Simulation summary

According to r2SCAN, Bi2MgO4 in C2/m has a splitting of the top two valence bands of 0.07 eV.
At the r2SCAN level, intermetallic Mn2RhZn in F-43m, cubic shows an optical reflectivity R at 450 nm of 54 %, an optical reflectivity R at 550 nm of 53 %, an optical reflectivity R at 633 nm of 53 % and an optical reflectivity R at 650 nm of 53 %.
At the r2SCAN level, sodium neptunium tantalum nitride (Na3Np2TaN6) in C2/m, monoclinic shows a ΔHf of -1.11 eV/atom.
According to r2SCAN, sodium uranium vanadium oxide (NaUVO6) in P2_1/c, monoclinic has an elastic stiffness constant C46 of -5.4 GPa.
At the r2SCAN level, molybdenum palladium nitride (Mo3PdN) in Cmmm, orthorhombic shows a ΔHf of -0.16 eV/atom.
At the r2SCAN shifted to the HSE06 gap level, cerium magnesium titanium nitride (CeMg2TiN4) in Pmn2_1, orthorhombic shows a refractive index in the long-wavelength limit of 2.54, an optical permittivity ε_opt of 6.46, an index of refraction at 589 nm of 2.74, a Δn(λ → ∞) of 0.168, a refractive-index anisotropy at 589 nm of 0.217 and an Abbe number of 8.3.
At the r2SCAN level, intermetallic Y5ScIn3 in P-62m, hexagonal shows an indium 5p occupation number per atom of 2.6 and an occupied In 5p band centre relative to EF of -1.65 eV.
At the r2SCAN+rVV10 level, C10H16N2O8Pd in P1, triclinic shows an electron effective mass at 7° from the normal to the ac plane of 11 m_e.
According to r2SCAN, yttrium ruthenium silicide (Y2Ru3Si) in P6_3/mmc, hexagonal has a μ0M of 0.21 T and a P(EF) of -15 %.
At the r2SCAN level, Ba2PtGaO6 in R-3m shows a barium 5p occupation number per atom of 5.9, an occupied Ba 5p band centre relative to EF of -11.01 eV, a platinum 5d occupation number per atom of 7.4, an occupied Pt 5d band centre relative to EF of -4.44 eV, a gallium 4s occupation number per atom of 0.5 and an occupied Ga 4s band centre relative to EF of -6.40 eV.
At the r2SCAN level, Nd4Mg7Ge6 in C2/m shows an elastic stiffness constant C44 of 50.6 GPa, an elastic stiffness constant C55 of 42.2 GPa, an elastic stiffness constant C66 of 54.1 GPa, an elastic stiffness constant C15 of 11.6 GPa, an elastic stiffness constant C25 of -7.4 GPa and an elastic stiffness constant C35 of -1.6 GPa.
At the r2SCAN level, La2Zn12Al5 in R-3m shows an optical reflectivity R at 450 nm of 69 %, an optical reflectivity R at 550 nm of 71 %, an optical reflectivity R at 633 nm of 70 % and an optical reflectivity R at 650 nm of 69 %.
According to r2SCAN, Ba4Pd3Au in Pmm2 has an imaginary part of the dielectric constant due to interband transitions at 3 eV of 9.8 and an imaginary part of the dielectric constant due to interband transitions at 5 eV of 4.0.
At the r2SCAN+U level, Li2Mn3Cl8 in Cmce shows an energy above the convex hull of 14 meV/atom and a density ρ of 2.64 g/cm³.
At the r2SCAN level, intermetallic Ti4NiRh in P4/mmm, tetragonal shows a cell volume per atom of 14.8 Å³/atom.
At the r2SCAN level, barium gold indium nitride (Ba6AuIn2N) in P2_1/c, monoclinic shows an In-site Vzz of -2.65 ×10²¹ V/m², an electric field gradient asymmetry η at the indium nucleus of 0.90, a magnitude of the In quadrupole coupling constant of 49.4 MHz, a highest-frequency In NQR line of 7.67 MHz, a N-site Vzz of -0.42 ×10²¹ V/m² and an electric field gradient asymmetry η at the nitrogen nucleus of 0.22.